First-principles data

Crystal & System & Functional & Remark & Shortest bond length Al-N [Å] & Longest bond length Al-N [Å] & Bond length Al-S (to the adsorbate) [Å] \\
\hline
pristine AlN (10$\bar{1}$0) facet & surface Al atom (bonded to 3 N, and to S of the adsorbate; 0.1 Å above the adsorbate-free surface's top heavy atom) beside reacted H2S (split into SH (on Al) and H (on N)), adsorption density 1.08 nm⁻² & r2SCAN+rVV10 & other products may be lower & 1.88 & 1.92 & 2.24 \\